Q: What does PBE give for a sheet of Mo2ReS3Se3 (+2% biaxial strain in its plane)?
A: The mean NN distance is 2.450 angstrom, the thickness d from the bottommost to the topmost atom is 3.314 angstrom, the shortest center-to-vertex distance in the Re coordination polyhedron is 2.411 angstrom and the largest Re–ligand distance in the first coordination shell is 2.545 angstrom.

Q: What does rev-vdW-DF2 give for CdGe2SiTe5 [P3m1, no. 156] (-2.4% (0001) biaxial strain, out-of-plane dimension fixed)?
A: The mean NN distance is 2.849 angstrom, the shortest center-to-vertex distance in the Si coordination polyhedron is 2.743 angstrom and the largest Si–ligand distance in the first coordination shell is 2.955 angstrom.

Task: estimate the PBEsol result for BaZnCO3F2 [P63/m, no. 176] (+3% (10-10) biaxial strain, out-of-plane dimension fixed).
Answer: mean NN distance 1.756 angstrom, shortest center-to-vertex distance in the Zn coordination polyhedron 2.021 angstrom and largest Zn–ligand distance in the first coordination shell 2.033 angstrom

Task: estimate the PBEsol result for BaCl2 [P-62m, no. 189] (-3% axial strain along [0001] at fixed cross-section).
Answer: mean NN distance 3.111 angstrom, shortest center-to-vertex distance in the Ba coordination polyhedron 3.019 angstrom and largest Ba–ligand distance in the first coordination shell 3.296 angstrom

Q: What does rev-vdW-DF2 give for GaGe2SbSe5 [P3m1] (on the lattice of ScGe2SbSe5)?
A: The mean NN distance is 2.747 angstrom and the average Ga-site bond length (6 nearest neighbors) is 2.730 angstrom.

Task: estimate the PBEsol result for Pb5STe4 [I4/mmm] (+2% biaxial strain in the (001) plane, other dimensions held).
Answer: mean NN distance 3.105 angstrom, shortest center-to-vertex distance in the Te coordination polyhedron 3.151 angstrom and largest Te–ligand distance in the first coordination shell 3.311 angstrom

Task: estimate the PBEsol result for CaCd2S3 [Cmmm, no. 65] (same cell size and shape as SrCd2S3).
Answer: mean NN distance 2.639 angstrom and average Ca-site bond length (8 nearest neighbors) 3.146 angstrom

Task: estimate the r²SCAN result for CuAuRe2O8 [I-4, no. 82] (same cell size and shape as NaAuRe2O8).
Answer: mean NN distance 1.873 angstrom and average Cu-site bond length (8 nearest neighbors) 2.512 angstrom